A Zn atom (bonded to 5 O; to 4 O without the defect; 3.43 Å from the defect) at an O vacancy holding one H (charge -1; as H on metal; the missing O was bonded to 2 In and 2 Zn; nearest metals Zn at 1.6 Å, Zn at 2.2 Å, In at 2.3 Å, In at 2.6 Å and Zn at 3.1 Å) in amorphous InGaZnO4 was studied in r2SCAN meta-GGA (remark: not checked against measurements; a learned potential made the glass; it may ionize in a larger cell; metals trap two of the electrons, and in HSE06 such forms are almost never as stable as charge +1; includes a lasting rearrangement of the glass; without the cell's charged background, about 0.2 eV higher per unit of positive charge; with the core hole its sign may differ), where its initial-state Zn 1s core-level binding energy shift relative to the Zn average in the defect-free film equals 0.21 eV and its defect-induced initial-state shift in the Zn 1s binding energy of the same atom equals 0.11 eV.